Calculated properties

According to RPBE, a (100)-oriented surface of AlGa2Fe5 in #139 has an adsorption energy of O by RPBE of -0.422 eV.